DFT results

Manganese substituting for indium (site 1 of 2) in bixbyite indium sesquioxide (space group Ia3̄) (1 in 16) was studied in vdW-DF-cx, where its total spin magnetic moment of the cell equals 3.926 μB and its largest on-site spin moment equals 3.626 μB.
The (100) surface of PtPd₂Ag₆ (space group C2/m) (8.4 Å film) was studied in HSE06, where its calculated bandgap energy equals 0.00 eV.
Within r²SCAN, Cu₂HgSnSe₂Te₂ (space group Fmm2) is found to have a volume of 27.5 Å3/atom.
Within PBEsol+U, CaCuAsF (space group P4/nmm) is found to have a density of states within about 0.4 eV of the Fermi energy of 0.385 states/eV per atom.
Within r²SCAN, ScMo₅ (space group Cmmm) is found to have a unit cell dimension a of 4.460 Å, a unit-cell edge length b of 9.673 Å, a length of lattice vector c of 4.507 Å, a ρ_calc of 8.962 g cm⁻³, an average nearest-neighbor distance of 2.711 Å and a closest atom–atom distance of 2.650 Å.
Within HSE06, a neutral magnesium-on-antimony antisite defect in Mg₇Sb (space group P6̄m2) (48-atom cell, Mg-rich) (remark: doubtful: it includes the strain energy of another functional's geometry) is found to have a defect formation enthalpy ΔHf of 0.22 eV.
YInSnBr₆ (space group P312) was studied in PBEsol, where its lowest zone-center optical phonon frequency (negative if imaginary) equals 10.07 cm-1.
Within optB88-vdW, ruthenium substituting for cobalt in Zr₃Co₂PtAl₃ (space group P6̄2m) (1 in 6) (remark: doubtful: it includes the strain energy of another functional's geometry) is found to have a substitution energy of -0.14 eV.